CuO2Sn [P4mm], ultrathin sheet, 3-layer slab | PBEsol (remark: doubtful) | vacuum work function 5.30 eV
Y3Sc2InN6, (010) film, about 7 Å thick ({110} on the underlying tetragonal axes), with Ga for the outermost Y | HSE06 (remark: doubtful: the step to a band edge, which was taken from another method's bands, may not hold here) | vacuum work function 5.29 eV
hexagonal MoP(11-20) slab, 11.2 Å thick layer | PBEsol | vacuum work function 4.62 eV
HfPtSi [Pnma], (010) surface, 7.7 Å film | revPBE | vacuum work function 4.42 eV
YNbPd, (110) film, about 9 Å thick, with Au for the outermost Pd | PBEsol | vacuum work function 3.44 eV
Co2Cu2Al [I4/mmm], (001) surface, 21.9 Å film | PBE | vacuum work function 4.46 eV
Mn2PdNi [P4/mmm], (110) surface, 6.1 Å film | PBEsol | vacuum work function 4.65 eV
trigonal Te(0001) slab, 10.0 Å thick layer | PBE | vacuum work function 4.48 eV; vs measured: Te (A8, P3121): work function = 4.76 eV (photoelectric)
GePt2Si(010) slab [P21/m], 7.3 Å thick layer | LDA | vacuum work function 5.01 eV
HfO4W(101) slab [P4/mmm], 11.5 Å thick layer | LDA | vacuum work function 4.14 eV
cuprostibite (Cu2Sb), (001) facet, 6.2 Å thick layer | PBE+D3(BJ) | vacuum work function 4.74 eV
CdLi3(110) slab [Fm-3m], 7.0 Å thick layer | PBEsol+D3 | vacuum work function 3.49 eV
ZrS2, As substituting for S in a sheet, under +1% of biaxial strain in its plane, 7.14% As | revPBE | vacuum work function 6.11 eV
Si4TiV(010) slab [Amm2], 6.9 Å thick layer | WC | vacuum work function 4.52 eV
1T-CNb2S2, ultrathin sheet, layer number N = 1 | PBE+rVV10L | vacuum work function 5.54 eV
TaGe2 [P6222], (0001) surface, 9.0 Å film | PBEsol | vacuum work function 4.41 eV
Nb3Ru4Ta(010) slab [Cmmm], 18.0 Å thick layer | RPBE | vacuum work function 3.81 eV
Ti2AgCu [P4mm], (110) surface, 8.9 Å film | r2SCAN+SOC | vacuum work function 4.41 eV
Sn, (111) film, about 8 Å thick, with Ag for the outermost Sn | PBE | vacuum work function 4.16 eV
MoSn2(0001) slab [P6222], 9.8 Å thick layer | LDA | vacuum work function 4.44 eV
Co2Si2Zr(100) slab [I4/mmm], 5.6 Å thick layer | optB86b-vdW | vacuum work function 4.64 eV
S6ScTa [Pm], ultrathin sheet, layer number N = 1 | r²SCAN (remark: doubtful) | vacuum work function 4.39 eV
LiO2Ti, (001)-cut slab, slab thickness of about 8 Å | HSEsol (remark: doubtful: this k-mesh is coarse for a metal) | vacuum work function 2.21 eV
Si4TaTi(110) slab [C2/m], 6.9 Å thick layer | r²SCAN | vacuum work function 3.63 eV